- arsenic triselenide (As₂Se₃) (#12), +1.5% [100] uniaxial strain: PET-OMat-S+D3(BJ) (machine-learned potential) (remark: without LO-TO splitting) highest zone-center phonon frequency 246 cm-1
- CdSbP (#5), +1.5% [100] uniaxial strain: B3LYP (remark: without LO-TO splitting) highest zone-center phonon frequency 407 cm-1
- ordered Ba₀.₅Sr₀.₅CdZn (#164): PBEsol (remark: without LO-TO splitting) highest zone-center phonon frequency 139 cm-1
- Ti₅Ge (#65): HSE06 (remark: without LO-TO splitting) highest zone-center phonon frequency 304 cm-1
- ZnSr₂O₂Cl₂ (#139): PBEsol (remark: without LO-TO splitting) highest zone-center phonon frequency 502 cm-1
- CsNaAsH (P3m1): PBEsol (remark: without LO-TO splitting) highest zone-center phonon frequency 1932 cm-1
- W3MoRu2 (Cmmm): r2SCAN (remark: without LO-TO splitting) highest zone-center phonon frequency 250 cm-1
- zinc-blende CdSe (F-43m), +3% uniaxial strain along [110], other dimensions held: HSE06 (remark: without LO-TO splitting) highest zone-center phonon frequency 155 cm-1; vs experiment: unstrained CdSe (zincblende, F-43m): zone-centre TO phonon = 169 cm⁻¹ (300 K)